compound, space group, case, theory, remark, result
BaTi3O6, P4/mmm, -, r²SCAN, -, D(E) averaged from about 0.2 eV below to about 0.2 eV above EF 0.267 states/eV per atom; spin polarization P close to the Fermi level 56.78 %; largest single-site spin moment (m_max) 1.646 μ_B
B2 WMo, -, "uniaxial strain ∥ [111]: -4.5%, transverse dimensions constant", LDA (VWN), -, D(E) averaged from about 0.2 eV below to about 0.2 eV above EF 0.517 states/eV per atom
Ba2TiNbS6, P-3m1, "-2.4% uniaxial strain along [1-100], other dimensions held", PBEsol, doubtful, D(E) averaged from about 0.2 eV below to about 0.2 eV above EF 0.114 states/eV per atom
orthorhombic Co1 Fe1 Mn1 Ni1, "Amm2, no. 38", -, PBEsol, -, D(E) averaged from about 0.2 eV below to about 0.2 eV above EF 0.954 states/eV per atom; spin polarization P close to the Fermi level -60.75 %; largest single-site spin moment (m_max) 3.217 μ_B
Ta2NbW2C5, R-3m, +1.5% biaxial strain in the (0001) plane, PBEsol, doubtful, D(E) averaged from about 0.2 eV below to about 0.2 eV above EF 0.349 states/eV per atom
layered perovskite Sr₂MoO₄, "I4/mmm, no. 139", 12 GPa, r²SCAN, -, D(E) averaged from about 0.2 eV below to about 0.2 eV above EF 0.296 states/eV per atom
rhombohedral C2 Hf1 Zr1, "R3̄m, no. 166", 10 GPa, AM05, -, D(E) averaged from about 0.2 eV below to about 0.2 eV above EF 0.148 states/eV per atom
hexagonal Mo1 N2 Ti1, "P6̄m2, no. 187", in the ZrTiN₂ lattice, r2SCAN+SOC, -, D(E) averaged from about 0.2 eV below to about 0.2 eV above EF 0.710 states/eV per atom; average Fermi velocity 2.883 10⁵ m/s